Simulation summary

| Formula | Space group | Method | Electronic DOS in a window of about ±0.2 eV centered on the Fermi energy [states/eV per atom] |
|---|---|---|---|
| Ti$_{3}$Ru$_{3}$GeSi$_{2}$ | P-62m | DFT-r2SCAN | 0.534 |